HISS run on nitrogen on the oxygen site near the interface of a-Al2O3 on a-InGaZn4O7, 0.0 Å into the amorphous Al2O3 from interface 1, at a site bonded to 2 Al + 2 Zn (remark: one site in one model; includes a wider rearrangement of the stack; the same calculation in HSE06 missed its lab check) finished: thermodynamic charge-state transition energy (+3/+2) measured from the valence band top of amorphous InGaZn4O7 = 1.05 eV
HSE06 run on interstitial O near the interface of amorphous HfO2 on amorphous InGaZn4O7, 0.5 Å into the amorphous InGaZn4O7 from interface 1, bonded to 2 O at charge +2, bonded to 2 Hf + 1 Zn at charge -2 (remark: one site in one model; a metastable level; its depth differs with its charge; this method missed its lab check) finished: thermodynamic charge-state transition energy (+2/+1) measured from the valence band top of amorphous InGaZn4O7 = 1.63 eV, trap depth below the conduction band of amorphous InGaZn4O7, +2/+1 transition = 0.84 eV, thermodynamic charge-state transition energy (+2/+1) measured from the valence band top of amorphous HfO2 = 1.37 eV, trap depth below the conduction band of amorphous HfO2, +2/+1 transition = 4.18 eV